DFT results

According to hybrid DFT (HSE06), a neutral Ti-site vacancy (13-fold site) in titanium nickel silicide (Ti3Ni4Si4) in #12 (33 atoms per supercell, pure elements as reference) (remark: doubtful: it includes the strain energy of another functional's geometry) has a defect formation energy of 4.00 eV.

According to hybrid DFT (HSE06), a neutral Pd-site vacancy (next to 6 Cu and 6 Pd) in intermetallic Pd5Cu4 in #139 (27-atom cell, Cu-rich growth conditions) (remark: doubtful: it includes the strain energy of another functional's geometry) has a defect formation energy of 0.93 eV.